the reaction (CH3)2NNH2* → CH3N(CH2)NH2* + H* on Ru(0001) by rev-vdW-DF2 -> TS C···H distance (bond cleavage) 1.45 angstrom, ν_imag of the transition state (magnitude, slab frozen) 942 cm^-1, net atomic Bader charges summed over the adsorbate in the transition state 0.02 e, change in forward activation energy on including zero-point energy -0.16 eV
H-transfer step from adsorbed CCHCHCHCCHCH2CO to the Rh(211) surface, CCHCHCHCCHCH2CO* → CCHCHCHCCCH2CO* + H* by rev-vdW-DF2 -> TS C···H distance (bond cleavage) 1.52 angstrom, ν_imag of the transition state (magnitude, slab frozen) 758 cm^-1, net atomic Bader charges summed over the adsorbate in the transition state -1.07 e, change in forward activation energy on including zero-point energy -0.15 eV